Computed values

DFT-LDA run on Mn3Al2B2 [Cmmm], spins alternating (001) planes finished: density of states within about 0.4 eV of the Fermi energy = 0.737 states/eV per atom, largest local magnetic moment (spin contribution) = 1.206 μ_B
DFT-LDA run on C26H12Br4FeO2S12 [C2/c], -1% biaxial strain in the (001) plane finished: net spin moment = 0.1 Bohr magnetons per atom
GGA-PBEsol run on cubic Cr7Ge [Pm-3, No. 200], biaxial ε_∥ = +2%, (111) plane finished: density of states within about 0.2 eV of the Fermi energy = 0.943 states/eV per atom, energy difference ΔE with respect to the unstrained lattice = 10.21 meV atom⁻¹, avg. in-plane stress (+ = tension) = 7.035 GPa
GGA-PBEsol run on orthorhombic ZnRu3 [Imm2, No. 44] finished: density ρ = 11.39 g/cm^3, ⟨d_NN⟩ = 2.580 Å, unit cell dimension a = 2.703 Å, lattice constant b = 8.648 Å, c lattice constant = 4.597 Å, mean Ru-site bond distance (CN = 12) = 2.666 Å
HSE run on triclinic BaGe7P10 [P1, No. 1], lattice fixed to that of BaSi7P10 finished: theoretical electronic band gap = 1.1 eV
PET-OMat-S (machine-learned potential) run on Zr10CrW [P-1] finished: bulk modulus = 85 GPa
SevenNet-0 (machine-learned potential) run on cubic AgNi2S4 [Fd-3m, No. 227] (remark: without LO-TO splitting) finished: ω_max(Γ) = 454 1/cm
r²SCAN run on VBSbO [P4/nmm], on the lattice of VBAsO finished: density of states within about 0.2 eV of the Fermi energy = 0.476 states/eV per atom, spin polarization ratio near the Fermi energy = 42.62 %, largest local magnetic moment (spin contribution) = 2.227 μ_B